CrRu2 (C2/m), (001) surface, 18.1 Å film / DFT (r2SCAN) (remark: doubtful: it includes the strain energy of another functional's geometry) / surface energy 3.14 J/m²
trigonal Ag<sub>5</sub>Al(11-20) (P-3m1), 8.7 Å film / r²SCAN+SOC (remark: doubtful: it includes the strain energy of another functional's geometry) / surface energy 1.08 J/m²
monoclinic Sc<sub>2</sub>CuGe<sub>2</sub>(010) (C2/m), 4.0 Å film / hybrid DFT (HSE06) (remark: doubtful: it includes the strain energy of another functional's geometry) / surface energy 1.55 J/m²
orthorhombic Fe<sub>2</sub>Pt<sub>3</sub>(010) (Fdd2), 12.9 Å film / BLYP (remark: doubtful: it includes the strain energy of another functional's geometry) / surface energy 1.40 J/m²